First-principles data

(010)-oriented Cd2HgSTe2 surface in Imm2, No. 44, 4.5 Å slab by r²SCAN -> EA 4.15 eV
(11-20)-oriented ordered PbS0.5Se0.5 surface in R-3m, No. 166, 4.2 Å slab by GGA-PBEsol -> EA 3.19 eV
(0001)-oriented 4H-C surface, 4.1 Å layer with hydrogen surface passivation by PW91 -> EA 1.18 eV
(110)-oriented LiGaSe2 surface in I-42d, No. 122, 8.3 Å slab by r²SCAN -> EA 3.45 eV
ZnTe, (10-10) film, about 7 Å thick, with Se for the outermost Te by GGA-PBEsol -> EA 3.87 eV
(11-20)-oriented SnGeSSe surface in R3m, No. 160, 4.0 Å slab by HSE06@PBE -> EA 3.61 eV
(010)-oriented beta-NaFeO2-type MgSiN2 surface, 9.7 Å slab by HSE06@PBE -> EA 2.25 eV
HfSSe in P3m1, No. 156, nanosheet, 2 layers thick by r2SCAN+rVV10 (remark: doubtful) -> EA 5.07 eV